Computed values

Co at the fcc Cu Σ7 (321)[-111] symmetric tilt GB, 1 solute atom per 0.96 nm² by RPBE (remark: the same calculation in r2SCAN missed its lab check) -> minimum segregation energy over all sites, relative to a substitutional site in bulk Cu (negative if bound) -0.01 eV